Relaxed structures from a DFT study of the etch step (*Ge)(*GeH)GeH2 + H(g) → (*GeH)GeH3 + *Ge• (H• breaking the Ge-Ge back bond; once the site has reacted with 1 H2) on Ge(110), with one H on each top Ge atom

They can include metastable forms and reference structures, such as a clean host or a free molecule. Learned potentials proposed many of the starting structures, and made any amorphous part.

A slab (Ge60H26), relaxed in r2SCAN+rVV10 with the first 24 atoms held:
86
Lattice="11.9997 0 0 0 11.3135 0 0 0 25" pbc="T T F"
H 2 0.518 6
H 6 0.518 6
H 10 0.518 6
H 0 3.724 6
H 4 3.724 6
H 8 3.724 6
H 2 6.175 6
H 6 6.175 6
H 10 6.175 6
H 0 9.381 6
H 4 9.381 6
H 8 9.381 6
Ge 2 1.414 7.253
Ge 6 1.414 7.253
Ge 10 1.414 7.253
Ge 0 2.828 7.253
Ge 4 2.828 7.253
Ge 8 2.828 7.253
Ge 2 7.071 7.253
Ge 6 7.071 7.253
Ge 10 7.071 7.253
Ge 0 8.485 7.253
Ge 4 8.485 7.253
Ge 8 8.485 7.253
Ge 2.006 0.006 9.23
Ge 6.003 0.004 9.244
Ge 3.999 4.244 9.235
Ge 7.997 4.238 9.244
Ge 11.994 4.236 9.231
Ge 1.99 5.647 9.226
Ge 6 5.653 9.229
Ge 10 5.655 9.231
Ge 0.01 9.909 9.227
Ge 4 9.901 9.232
Ge 7.999 9.903 9.23
Ge 10 11.312 9.235
Ge 2.004 1.418 11.224
Ge 9.997 1.412 11.229
Ge 4.003 2.83 11.229
Ge 8.003 2.828 11.25
Ge 11.995 2.825 11.223
Ge 1.987 7.044 11.224
Ge 5.997 7.072 11.213
Ge 10.022 7.102 11.198
Ge 0.013 8.512 11.224
Ge 3.978 8.454 11.198
Ge 8.003 8.484 11.213
Ge 5.997 1.414 11.25
Ge 2.011 0.008 13.215
Ge 9.96 0.022 13.236
Ge 4.04 4.221 13.236
Ge 11.987 4.234 13.215
Ge 8.034 4.308 13.199
Ge 2.006 5.61 13.214
Ge 6.013 5.67 13.21
Ge 10.031 5.715 13.188
Ge 3.969 9.841 13.189
Ge 7.987 9.885 13.21
Ge 11.992 9.945 13.214
Ge 5.966 11.248 13.199
Ge 2.003 1.451 15.178
Ge 9.964 1.454 15.219
Ge 4.033 2.787 15.218
Ge 11.996 2.79 15.179
Ge 1.972 7.048 15.166
Ge 6.006 7.077 15.192
Ge 10.026 7.145 15.172
Ge 3.974 8.408 15.172
Ge 0.027 8.508 15.166
Ge 7.995 8.478 15.191
Ge 5.582 0.922 15.379
Ge 8.415 3.319 15.378
H 9.267 4.368 16.105
H 4.726 11.186 16.1
H 6.847 1.044 16.222
H 7.147 3.195 16.216
H 1.995 0.546 16.426
H 0.005 3.695 16.426
H 1.938 6.173 16.433
H 6.02 6.165 16.434
H 10.077 6.292 16.449
H 3.923 9.262 16.449
H 0.06 9.382 16.434
H 7.982 9.389 16.434
H 9.936 0.573 16.48
H 4.063 3.667 16.48

A slab (Ge60H27, net moment 1 μB), relaxed in r2SCAN+rVV10 with the first 24 atoms held:
87
Lattice="11.9997 0 0 0 11.3135 0 0 0 25" pbc="T T F"
H 2 0.518 6
H 6 0.518 6
H 10 0.518 6
H 0 3.724 6
H 4 3.724 6
H 8 3.724 6
H 2 6.175 6
H 6 6.175 6
H 10 6.175 6
H 0 9.381 6
H 4 9.381 6
H 8 9.381 6
Ge 2 1.414 7.253
Ge 6 1.414 7.253
Ge 10 1.414 7.253
Ge 0 2.828 7.253
Ge 4 2.828 7.253
Ge 8 2.828 7.253
Ge 2 7.071 7.253
Ge 6 7.071 7.253
Ge 10 7.071 7.253
Ge 0 8.485 7.253
Ge 4 8.485 7.253
Ge 8 8.485 7.253
Ge 2.003 0.003 9.231
Ge 0 4.242 9.233
Ge 7.997 4.247 9.223
Ge 2.002 5.653 9.236
Ge 5.994 5.654 9.232
Ge 9.999 5.655 9.228
Ge 0.008 9.9 9.231
Ge 3.998 9.899 9.236
Ge 7.999 9.899 9.235
Ge 6 11.308 9.232
Ge 10.003 11.308 9.231
Ge 3.999 4.235 9.252
Ge 1.998 1.413 11.223
Ge 6.006 1.408 11.238
Ge 9.997 1.414 11.217
Ge -0.001 2.829 11.225
Ge 8.001 2.833 11.205
Ge 1.999 7.048 11.245
Ge 5.986 7.065 11.228
Ge 10.007 7.083 11.209
Ge 0.008 8.482 11.219
Ge 3.992 8.482 11.227
Ge 7.988 8.478 11.221
Ge 4.007 2.816 11.257
Ge 0 4.238 13.221
Ge 8.031 4.284 13.163
Ge 2.025 5.625 13.246
Ge 6.01 5.658 13.227
Ge 10.025 5.681 13.196
Ge 3.986 9.901 13.232
Ge 7.981 9.896 13.223
Ge 11.986 9.898 13.206
Ge 1.983 11.308 13.205
Ge 5.984 11.302 13.222
Ge 9.981 11.3 13.198
Ge 4.043 4.2 13.285
H 6.752 2.031 15.034
Ge 8.034 2.872 15.114
Ge 1.905 1.413 15.168
Ge 9.945 1.409 15.164
Ge 11.923 2.786 15.173
Ge 1.985 7.091 15.197
Ge 5.997 7.086 15.199
Ge 10 7.088 15.183
Ge 3.99 8.465 15.198
Ge 7.998 8.467 15.196
Ge 11.992 8.48 15.18
Ge 3.706 3.016 15.424
H 3.026 4.128 16.253
H 1.888 0.498 16.409
H 9.922 0.536 16.431
H 7.989 3.733 16.38
H 11.946 3.668 16.436
H 5.993 6.179 16.446
H 10.008 6.176 16.424
H 8.006 9.369 16.445
H 11.993 9.378 16.431
H 1.957 6.239 16.478
H 3.993 9.363 16.45
H 5.557 0.539 16.587
Ge 5.037 1.879 17.098
H 6.175 2.681 17.716
H 3.985 1.608 18.179
